Simulation summary

Compound & Case & Functional & Remark & Shortest pseudocubic lattice parameter [Å] & Middle pseudocubic lattice parameter [Å] & Longest pseudocubic lattice constant [Å] \\
\hline
lanthanum-doped HfO$_{2}$ in the polar Pca2_1 phase, La on 6.25% of cation sites with compensating V_O on 1.56% of O sites & coherent with the (001) plane of the polar phase at -3% biaxial strain, in its own most stable orientation, one SQS supercell (Hf$_{30}$La$_{2}$O$_{63}$) & LDA & not checked against measurements & 4.853 & 5.055 & 5.272 \\